Computed values

Task: estimate the SevenNet-0 (machine-learned potential) result for Pt3Zn3Sn2 (Pm) (-0.8% uniaxial deformation along [010]).
Answer: E_strained − E_unstrained 0.156 meV per atom and uniaxial stress (tension positive) -0.320 GPa

Q: What does HSE06@PBE give for a 2D sheet of SnTe (in-plane uniaxial ε = +0.75%, ⊥ shortest lattice translation) (remark: doubtful: the k-points may have missed a band edge, or a crossing of bands)?
A: The calculated E_g^dir is 0.918 eV.

Task: estimate the HSE06 hybrid DFT result for a 2D sheet of GeSb2Se2Te2 (ε = +2.25% along the shortest lattice translation, zero transverse strain) (remark: doubtful: the k-points may have missed a band edge, or a crossing of bands).
Answer: electron affinity χ 5.09 eV

Task: estimate the DFT (PBEsol) result for Ge3Bi2Se3Te3 (C2/m).
Answer: density ρ 6.899 g/cc, mean nearest-neighbour (NN) spacing 2.824 Å, unit-cell parameter a 13.20 Å, b-axis length 5.812 Å, c-axis length 8.400 Å and lattice angle β of the conventional cell 110.4 deg